DFT results

1. Al6PdSr in P4/mmm: r2SCAN bulk modulus B0 78 GPa
2. Ge3Sc4 in I-43d: r2SCAN solar absorptance of an opaque sample 48 %, visible light transmittance of a 10 nm film 26 %, average interband dielectric loss factor ε″ over the 800–2500 nm band 29
3. Ag2HfS6Sc2 in P-31m: r²SCAN with spin–orbit coupling VB spin splitting 0.00 meV, α (VB spin splitting) 0.00 eV Å, conduction-electron spin splitting 0.00 meV, spin-splitting strength α in the conduction band 0.00 eV Å
4. IrK3LiO4 in C2/c: r2SCAN slope of Eg versus pressure -13.5 meV/GPa, calculated band gap volume deformation potential 0.58 eV, calculated direct band gap deformation potential ∂Eg,dir/∂ln V 0.49 eV, d ln M/d ln V 0.06, bulk modulus B 43.0 GPa
5. LiPd5Tl2 in I4/mmm: r2SCAN calculated SOC-corrected band gap 0.00 eV
6. Ag3Ca2Pd2 in C2/m: r2SCAN ε2^inter(0.5 eV) 53, ε2^inter(0.75 eV) 50, ε2^inter(1 eV) 29, ε2^inter(1.25 eV) 17, ε2^inter(1.5 eV) 13, ε2^inter(2 eV) 9.3
7. Co(NH3)2Cl2 in C2/m: r²SCAN+U+rVV10 EFG Vzz (Co) 11.6 ×10²¹ V/m², Co-site field-gradient asymmetry parameter 0.52, Co quadrupolar coupling constant CQ (absolute value) 118 MHz, highest zero-field quadrupole resonance frequency of the Co nuclei 24.5 MHz, EFG Vzz (Cl) -5.76 ×10²¹ V/m², Cl-site field-gradient asymmetry parameter 0.34
8. As2Mg2RhRu in Ibam: r2SCAN CIE L* 67, CIE a* 1, CIELAB b* -1, C*ab 1